Simulation summary

Compound	Space group	Case	Theory	Remark	Core-level Sb 3d binding-energy shift (relative to the perfect crystal) [eV]
zinc-blende GaSb	F-43m	Ga on Sb's site next to interstitial H, charge -1, atom: Sb with 4 Ga at 2.64 to 2.68 Å, 4.0 Å from the defect	HSE06 ΔSCF on r2SCAN geometries	such values missed their lab check, which had only other elements; one k-point can split like atoms by about 0.3 eV	-0.30